First-principles data

| Crystal | System | Theory | Remark | Result |
|---|---|---|---|---|
| gas-phase dissociative ionization e⁻ + Se(SiMe3)2 → Se(SiMe3)⁺ + SiMe3 + 2 e⁻ | - | B2GP-PLYP-D3(BJ)//ωB97X-D3(BJ) | not checked against measurements | Eth (thermochemical, 0 K) 11.97 eV |
| reaction RuCp2(g) + 5 N2H4(g) → Ru(s) + 10 HCN(g) + 10 H2(g) | - | optB88-vdW//rev-vdW-DF2 | this method missed its lab check, putting depositions too far uphill | reaction energy (electronic) 9.58 eV; reaction free energy at 200 °C with each gas at 1 bar -2.86 eV; reaction free energy at 300 °C with each gas at 1 bar -4.86 eV; reaction free energy at 400 °C with each gas at 1 bar -6.90 eV |
| bare amorphous InGaZnO4 | surface Ga atom (bonded to 3 O, and to C of the adsorbate; 0.8 Å below the adsorbate-free surface's top heavy atom) beside the adsorbed product of the step AlMe2* → AlMe* + Me* (earlier: AlMe3 monomer dissociates at its bond to Me), coverage 0.86 per nm² | r2SCAN on r2SCAN+rVV10 geometries | one small patch, and a learned potential made the glass; the product may have lower forms | ground-state Bader charge of Ga 1.63 e; final-state partial charge on Ga from Bader analysis, including the charge of the core hole 1.99 e |
| clean Si0.25Ge0.75(001)-2×1 | band of the Si-H stretch of SiH bonded to two Ge and Si (one mode per cell) at the reacting site after the step Si2H6(g) → Si2H5* + H* (at the two atoms of one dimer (bare Si and bare Si)), 2.5 nm² supercell | r2SCAN+rVV10 | the product may have lower forms | ν̃_harm 2152 cm⁻¹; anharmonic wavenumber ν̃_anh (Morse approximation) 2072 cm⁻¹; harmonic wavenumber after deuteration (H → D) 1548 cm⁻¹ |